[HSE06] monoclinic hafnium oxide, W-Mg pair (W_Hf–Mg_Hf), charge -2, spin 1, about C1 symmetry, nucleus: O with 2 Hf at 2.04 to 2.09 Å and 1 W at 2.06 Å, 2.06 Å from the atom with the most spin: principal ¹⁷O hyperfine value (smallest in size) = 2.90 MHz, principal ¹⁷O hyperfine value (middle in size) = -3.24 MHz, principal ¹⁷O hyperfine value (largest in size) = 7.46 MHz, core-polarization part of the isotropic ¹⁷O hyperfine coupling = 2.19 MHz
[HSE06] monoclinic zirconia, O-Ta pair (O_i–Ta_Zr), charge 0, spin 1/2, about C1 symmetry, nucleus: O with 3 Zr at 2.06 to 2.12 Å, 4.4 Å from the atom with the most spin (remark: this charge is never the stable one): principal ¹⁷O hyperfine value (smallest in size) = -2.32 MHz, principal ¹⁷O hyperfine value (middle in size) = -2.45 MHz, principal ¹⁷O hyperfine value (largest in size) = -11.3 MHz, core-polarization part of the isotropic ¹⁷O hyperfine coupling = 2.33 MHz
[HSE06] HZO (HfZrO4) (Pc), O-W pair (O_i–W_Hf), polar orthorhombic phase, Hf and Zr in alternate (001) planes, charge -1, spin 1/2, about C1 symmetry, nucleus: O with 1 W at 1.85 Å and 2 Zr at 2.30 to 2.38 Å, part of the defect, 1.85 Å from the atom with the most spin: principal ¹⁷O hyperfine value (smallest in size) = 0.15 MHz, principal ¹⁷O hyperfine value (middle in size) = 2.08 MHz, principal ¹⁷O hyperfine value (largest in size) = 7.08 MHz, core-polarization part of the isotropic ¹⁷O hyperfine coupling = -2.55 MHz